compound; space group; case; theory; remark; photon energy at α = 1 × 10⁴ cm⁻¹ [eV]
GeSi3; P-4m2; -; an independent-particle absorption spectrum (r2SCAN, shifted to G0W0's gap); by direct transitions alone, 1.87 eV above the indirect gap; 2.94
Cu5V2O10; P21/c; gap: HSE06, wavelength: 589, thickness: 30; r2SCAN+U with independent particles and HSE06's gap, where absorption reaches 1 per μm; by direct transitions alone, 0.13 eV above the indirect gap; 3.06